Formula, Space group, System, experimental value, Method, Remark, Result
tetragonal ZrFe4Al8, "I4/mmm, tetragonal", -, -, r²SCAN, -, E_f -0.38 eV per atom
FeB-type manganese monoboride, -, -, saturation moment per atom = 0.96 μB (0 K), r²SCAN, -, magnetic moment 1.04 Bohr magnetons per atom
monoclinic CaMgF4(110), "C2/c, monoclinic", -, -, r²SCAN, -, surface energy 0.72 J m-2
monoclinic Cu2ZrSe2S, "C2/m, monoclinic", -, -, r²SCAN, -, mass density 5.50 g/cm^3; decomposition energy ΔEd (compound minus competing phases) -5 meV/atom; cohesive energy Ec 4.52 eV per atom
orthorhombic Pr2Rh2Cu(110), "Cmce, orthorhombic", -, -, GGA-PBEsol, -, surface energy 1.39 J m-2
tetragonal tin monoxide, -, temperature: 300, -, Boltzmann equation in the hybrid HSE06+D3, without scattering by electrons, "direction-averaged lattice thermal conductivity κ_lat at 300 K from the HSE06 phonon BTE 9.46 W/m-K; min. principal κL (300 K, BTE, HSE06) 4.85 W/m-K; κL anisotropy (max/min) at 300 K from the HSE06 phonon BTE 2.43"
orthorhombic CsTiVF6, "Imma, orthorhombic", -, -, r²SCANh, -, theoretical smallest direct gap 1.18 eV; theoretical band gap with SOC 1.13 eV; mass density 3.91 g/cm^3; decomposition energy ΔEd (compound minus competing phases) -5 meV/atom
LiBeN, P21/c, -, -, "r²SCAN with the gap of HSE06, with independent particles", -, extinction coefficient κ of the film at a wavelength of 532 nm 0.00; Re(ñ) of the film at 532 nm 2.05
cubic sodium thallide, "Fd-3m, cubic", -, -, r²SCAN, -, magnetic moment 0.00 Bohr magnetons per atom
tetragonal ZrCuSiAs, "P4/nmm, tetragonal", -, -, r²SCAN, -, "ρ(300 K) for 8 nm × 8 nm wire (r2SCAN, SOC-corrected where applicable) 49.0 μΩ cm; τ_Drude(300 K) 25.03 fs; phonon contribution to the resistivity at 77 K from Ziman's formula with the r2SCAN functional and any spin-orbit coupling (SOC) correction 1.61 μΩ cm; Drude plasma frequency calculated with r2SCAN 3.34 eV; (1/ρ)(dρ/dT) of the phonon-limited resistivity at 300 K in r2SCAN with any SOC correction 0.401 % per K; maximum-to-minimum directional resistivity ratio from r2SCAN with any spin-orbit coupling correction 3.32"
cubic magnesium orthogermanate, "Fd-3m, cubic", -, -, r²SCAN's bands fitted to HSE06's (with spin-orbit coupling), -, band gap used in the calculation (HSE06 with spin-orbit coupling) 5.26 eV
hexagonal GaAl2C, "P6_3/mmc, hexagonal", -, -, "r²SCAN, from the Fermi surface", -, average unscreened plasma frequency 5.64 eV
rhombohedral CsK2Ag3As2, "R-3m, rhombohedral", -, -, r²SCAN's bands fitted to HSE06's (with spin-orbit coupling), -, band gap used in the calculation (HSE06 with spin-orbit coupling) 1.47 eV
orthorhombic Ba2NiGa, "Amm2, orthorhombic", -, -, "Meep, on r²SCAN+rVV10", -, polarization extinction ratio (PER) of the wire grid at 193 nm 6.2 dB; WGP transmittance at 193 nm 19 %
hexagonal LaMgCu, "P-62m, hexagonal", -, -, linear response in PBEsol, -, total EPC strength 0.76
rhombohedral NiPdF6, "R-3, rhombohedral", -, -, r²SCAN+U, -, "mean free path at which the normalized cumulative κph reaches 0.5 at 300 K in r²SCAN+U BTE calculations 37.5 nm; 4-phonon to total scattering rate ratio τ_4ph⁻¹/τ_tot⁻¹ for heat-carrying modes (phonon BTE, r2SCAN+U, 300 K) 7.0 %"
B20 MnSi, P213, (100) surface, -, r²SCAN, -, E_vac − EF 4.37 eV
B19 MoIr, "Pmma, orthorhombic", -, -, r²SCAN, -, current spin polarization (I_maj − I_min)/(I_maj + I_min) 0.00 %; lowest Drude plasma frequency in any crystal direction 6.56 eV; largest principal plasma frequency 7.34 eV; ρλ product 7.0 10⁻¹⁶ Ω m²; resistivity times electron mean free path along the axis where the product is smallest 5.9 10⁻¹⁶ Ω m²; highest ρλ among the transport axes 8.2 10⁻¹⁶ Ω m²
trigonal Mg2ZnAs2, "P3m1, trigonal", -, -, "AMSET without the carriers' screening of phonons (r²SCAN's bands fitted to HSE06's, with spin-orbit coupling)", -, "relative contribution of polar optical phonons to hole scattering in the pure crystal at 900 K 93 %; AMSET p-type PF_best/PF_worst at 900 K and the optimal doping for the best axis 1.3; peak thermoelectric power factor (PF) for holes along the most favorable axis calculated with AMSET at 900 K 17.4 μW/(cm K²); σ (p = 10¹⁹ cm⁻³, 900 K, AMSET) 15 S/cm; μp from AMSET at 900 K and 10¹⁹ holes/cm³ 9 cm2/V·s"
hexagonal NdMgGa, "P-62m, hexagonal", -, -, r²SCAN, "only rough, in a semimetal", median-to-maximum ratio of the plasma frequencies along the three principal axes 0.56
Sm3Ge2Si2, Immm, -, -, r²SCAN, -, incompressibility 86 GPa
orthorhombic Tm6Ni2Pb, "Immm, orthorhombic", -, -, r²SCAN, -, mean interband contribution to Im ε between 800 and 2500 nm 37.5; average C_abs/V of a small sphere in water (λ = 700–1350 nm) 5.5 μm² per μm³; average C_abs/V of a small sphere in water (λ = 400–700 nm) 16.6 μm² per μm³
Bi2NiMnO6, P21/c, (010) surface, -, r²SCAN, -, surface energy 0.98 J m-2
trigonal MgNi2Sn2, "P-3m1, trigonal", -, -, r²SCAN, -, G-modulus 57 GPa; Young's modulus E 145 GPa
Ag6SiO4(SO4), I41/amd, -, -, HSE, -, theoretical smallest direct gap 0.91 eV
monoclinic Ge2SiAs3, "C2/m, monoclinic", -, -, r²SCAN+rVV10, -, E_f -0.07 eV per atom
YZr3N4, Cmmm, -, -, "r²SCAN, from the Fermi surface", -, average unscreened plasma frequency 6.69 eV
monoclinic TlV3O9, "C2/c, monoclinic", -, -, r²SCAN, -, magnetic moment 0.00 Bohr magnetons per atom
tetragonal Ag2AlBSe4, "I-4, tetragonal", -, -, BSE on r²SCAN, -, linear dichroism at the B 1s absorption edge 2.73 Mb
1T-titanium diselenide, "P-3m1, trigonal", -, -, r²SCAN+D4, -, incompressibility 33 GPa
hexagonal molybdenum diboride, "P6_3/mmc, hexagonal", -, -, r²SCAN+rVV10, -, magnetic moment 0.00 Bohr magnetons per atom
monoclinic Ca7W4O19, "C2/m, monoclinic", -, -, r²SCANh, -, theoretical E_gap 3.94 eV